DFT results

When tetragonal CuNi₃Pt₂ (space group P4/mmm) is calculated with PBEsol+DMFT, the largest lasting moment of a d shell in the paramagnet is 0.328 μB, the largest instantaneous moment of a d shell is 1.062 μB and the mass enhancement of the quasiparticles is 1.756.

When the (001) surface of Zr2MoGe6 (space group C222) (6.9 Å film) is calculated with PBEsol+DMFT, the largest lasting moment of a d shell in the paramagnet is 0.173 μB, the largest instantaneous moment of a d shell is 1.786 μB and the mass enhancement of the quasiparticles is 1.037.

When As substituting for Ge in Ni2GeO4 (space group Fd-3m) (1 in 4) is calculated with PBEsol+DMFT, the largest lasting moment of a d shell in the paramagnet is 1.871 μB and the largest instantaneous moment of a d shell is 1.907 μB.

We ran PBEsol+DMFT on orthorhombic Zn₅Pt₆Mn (space group Cmmm) (remark: not the ground state) and found that its largest lasting moment of a d shell in the paramagnet is 3.887 μB and its largest instantaneous moment of a d shell is 3.993 μB.

When monoclinic Ni₂Co₃Ru₂ (space group Cm) is calculated with PBEsol+DMFT, the largest lasting moment of a d shell in the paramagnet is 0.687 μB, the largest instantaneous moment of a d shell is 1.594 μB and the mass enhancement of the quasiparticles is 1.780.

When the (11-20) surface of Ir2CoPt (space group R3m) (4.0 Å film) is calculated with PBEsol+DMFT, the largest lasting moment of a d shell in the paramagnet is 1.361 μB, the largest instantaneous moment of a d shell is 1.831 μB and the mass enhancement of the quasiparticles is 2.095.

We ran PBEsol+DMFT on substitutional nickel on the iron site (Ni_Fe) in cubic PtFeSc₂ (space group Fm3̄m) (sublattice concentration 1/8) and found that its largest lasting moment of a d shell in the paramagnet is 0.468 μB and its largest instantaneous moment of a d shell is 1.735 μB.

We ran PBEsol+DMFT on Ru2CoAl3 (space group P4/mmm) and found that its largest lasting moment of a d shell in the paramagnet is 0.136 μB, its largest instantaneous moment of a d shell is 1.379 μB and its mass enhancement of the quasiparticles is 1.246.

We ran PBEsol+DMFT on a thin film exposing the (101̄0) face of AlCo₃Sc₂ (film thickness ~9 Å, plane indexed on the ordered lattice, Ni replacing the outermost Co atoms) and found that its largest lasting moment of a d shell in the paramagnet is 0.267 μB, its largest instantaneous moment of a d shell is 1.434 μB and its mass enhancement of the quasiparticles is 1.370.

We ran PBEsol+DMFT on a neutral fluorine vacancy (V_F) in cubic rhodium trifluoride (space group Fd3̄m) (32-atom supercell) and found that its largest lasting moment of a d shell in the paramagnet is 0.294 μB and its largest instantaneous moment of a d shell is 1.006 μB.

When the (101) surface of K2MnCl4Br2 (space group I4/mmm) (22.6 Å film) is calculated with PBEsol+DMFT, the largest lasting moment of a d shell in the paramagnet is 3.302 μB and the largest instantaneous moment of a d shell is 3.510 μB.

When tetragonal NbCaGe (space group I4/mmm) is calculated with PBEsol+DMFT, the largest lasting moment of a d shell in the paramagnet is 0.157 μB, the largest instantaneous moment of a d shell is 1.746 μB and the mass enhancement of the quasiparticles is 1.090.

When a thin film exposing the (001) face of Ni₂Co₆Fe (thickness: approx. 10 Å, indexing: ordered cell) is calculated with PBEsol+DMFT, the largest lasting moment of a d shell in the paramagnet is 1.721 μB and the largest instantaneous moment of a d shell is 2.336 μB.

We ran PBEsol+DMFT on CrIr3 (space group Pmmn) and found that its largest lasting moment of a d shell in the paramagnet is 0.372 μB, its largest instantaneous moment of a d shell is 2.058 μB and its mass enhancement of the quasiparticles is 1.182.

We ran PBEsol+DMFT on a (110)-oriented Heusler InNi₂Mg surface (t_film = 4.3 Å) and found that its largest lasting moment of a d shell in the paramagnet is 0.090 μB, its largest instantaneous moment of a d shell is 0.935 μB and its mass enhancement of the quasiparticles is 1.418.

We ran PBEsol+DMFT on tetragonal Al₅Cu₃NiCo (space group P4mm) and found that its largest lasting moment of a d shell in the paramagnet is 0.309 μB and its largest instantaneous moment of a d shell is 1.322 μB.